bare ruthenium (0001) substrate, band of the antisymmetric deformation of CH3 bonded to Ru and Si (mixed with the antisymmetric deformation of CH3 bonded to Si; the higher in wavenumber of 2 such; 2 modes per cell) at the reacting site before the step SiMe3* → SiMe2* + Me* (earlier: SiMe3(NMe2) dissociates at its bond to NMe2), 1.0 nm² per periodic cell by r²SCAN+rVV10 => contrib. of named motion to band 61 %
amorphous SiO2 with 4.1 OH per nm², band of the rock of CH2 bonded to C and N (the lower in wavenumber of 2 such; 2 modes per cell) at the reacting site after the step O-H* + SiMe3(NC4H8) → O-SiMe2(NC4H8)* + CH4, 1.5 nm² cell by r²SCAN+rVV10 (remark: one small patch, and a learned potential made the glass; the product may have lower forms) => contrib. of named motion to band 28 %
Si3N4(0001) (β phase, clean surface), band of the antisymmetric deformation of CH3 bonded to N (4 modes per cell) at the reacting site after the step SiMe3(NMe2) → SiMe3* + NMe2*, 1.5 nm² per periodic cell by r²SCAN+rVV10 (remark: the product may have lower forms) => contrib. of named motion to band 77 %
amorphous InGaZnO4 with 6.9 OH per nm², band of the bend of OH bonded to Al (one mode per cell) at the reacting site after the step O-AlMe(OiPr)* + H2O → O-Al(OH)(OiPr)* + CH4 (earlier: AlMe2(OiPr) monomer binds at O-H and loses Me as CH4), 1.2 nm² cell by r²SCAN+rVV10 (remark: one small patch, and a learned potential made the glass; the product may have lower forms) => contrib. of named motion to band 72 %
hydroxylated monoclinic HfO2(-111) with terminal and bridging OH densities of 2.3 and 2.3 nm⁻² respectively, band of the O-C stretch of CH3 bonded to O (mixed with the rock of CH3 bonded to O; the higher in wavenumber of 2 such; one mode per cell) at the reacting site after the step O-H* + Hf(OMe)4 → O-Hf(OMe)3* + MeOH, 1.3 nm² per periodic cell by r²SCAN+rVV10 (remark: the product may have lower forms) => contrib. of named motion to band 63 %
bare tungsten (110) substrate, band of the skeletal bend at W bonded to S and 10 W (mixed with the skeletal bend at S bonded to C and three W; W-S stretch of S bonded to C and three W; one mode per cell) at the reacting site after the step EtSH → SEt* + H* (EtSH dissociates at a bond to H), 1.1 nm² per periodic cell by r²SCAN+rVV10 (remark: the product may have lower forms) => contrib. of named motion to band 27 %
hydroxylated α-Al2O3(0001) surface with 15.3 bridging OH groups per nm², band of the rock of CH3 bonded to Si (mixed with the bend of OH bonded to two Al; the 2nd highest in wavenumber of 3 such; 2 modes per cell) at the reacting site after the step O-H* + O-SiMe2(NMe2)* → (O)2SiMe2* + HNMe2 (earlier: SiMe2(NMe2)2 binds at O-H and loses NMe2 as HNMe2), 1.4 nm² per periodic cell by r²SCAN+rVV10 (remark: the product may have lower forms) => contrib. of named motion to band 51 %
bare Mo(110), band of the up-and-down vibration of H bonded to three Mo (mixed with the in-plane vibration of H bonded to three Mo; one mode per cell) at the reacting site after the step OMe* → H2C=O* + H* (earlier: OMe is adsorbed alone), 1.1 nm² cell by r²SCAN+rVV10 (remark: the product may have lower forms) => contrib. of named motion to band 68 %